First-principles data

With r²SCAN+D4, we obtain for Bi$_{2}$TeSe$_{6}$ (space group C2/m) a crystal density of 6.78 g cm⁻³, an energy relative to the most stable decomposition products of 128 meV per atom and a density of states at the Fermi level of 0.56 per eV per atom.
Calculations on Zr2Cu2Si3 (space group Cmcm) with DFT (r2SCAN) yield a crystal density of 6.15 g cm⁻³, an energy relative to the most stable decomposition products of 46 meV per atom, an atomization energy per atom of 5.33 eV atom⁻¹ and a density of states at the Fermi level of 0.30 per eV per atom.
With BEEF-vdW, we obtain for Ca$_{3}$Pd$_{2}$ (space group R-3) a crystal density of 4.10 g cm⁻³ and a density of states at the Fermi level of 0.42 per eV per atom.
With DFT (LDA), we obtain for YIr$_{3}$B$_{2}$ (space group P6/mmm) a crystal density of 14.68 g cm⁻³, an energy relative to the most stable decomposition products of 3 meV per atom and a density of states at the Fermi level of 0.28 per eV per atom.
Calculations on NbGe (space group P2$_{1}$3) with DFT-PBEsol yield a crystal density of 8.29 g cm⁻³, an energy relative to the most stable decomposition products of 71 meV per atom and a density of states at the Fermi level of 0.50 per eV per atom.
In the lab, BaGa2SiS6 (trigonal, R3) shows a density of 3.622 g/cm³ (calculated from lattice parameters, X-ray). Calculations on BaGa$_{2}$SiS$_{6}$ (space group P1) with DFT (r2SCAN) yield a crystal density of 3.55 g cm⁻³, an energy relative to the most stable decomposition products of -13 meV per atom and an atomization energy per atom of 4.24 eV atom⁻¹.
With r²SCAN+U, we obtain for Cu$_{2}$Sc$_{2}$O$_{5}$ (space group Pna2$_{1}$) a crystal density of 4.89 g cm⁻³ and an energy relative to the most stable decomposition products of 27 meV per atom.
Calculations on Mg4Mo2O9 (space group P-3c1) with r²SCAN+rVV10 yield a crystal density of 4.62 g cm⁻³, an energy relative to the most stable decomposition products of 78 meV per atom and an atomization energy per atom of 5.58 eV atom⁻¹.
With DFT (r2SCAN), we obtain for Pt$_{2}$Sn$_{3}$ (space group P6$_{3}$/mmc) a crystal density of 11.48 g cm⁻³, an energy relative to the most stable decomposition products of -6 meV per atom, an atomization energy per atom of 4.74 eV atom⁻¹ and a density of states at the Fermi level of 0.30 per eV per atom.
In experiments on Cu2ZnSiTe4 (tetragonal), the density is 5.795 g/cm³ (from X-ray cell). With r²SCAN+rVV10, we obtain for kesterite Cu$_{2}$ZnSiTe$_{4}$ a crystal density of 5.78 g cm⁻³, an energy relative to the most stable decomposition products of 8 meV per atom and an atomization energy per atom of 3.29 eV atom⁻¹.
Calculations on Pd5SnTe2 (space group I4/mmm) with DFT (r2SCAN) yield a crystal density of 9.20 g cm⁻³, an energy relative to the most stable decomposition products of -1 meV per atom, an atomization energy per atom of 3.99 eV atom⁻¹ and a density of states at the Fermi level of 0.38 per eV per atom.
Calculations on Mo24Si7P (space group Im-3) with DFT-PBEsol yield a crystal density of 9.17 g cm⁻³, an energy relative to the most stable decomposition products of 19 meV per atom and a density of states at the Fermi level of 0.46 per eV per atom.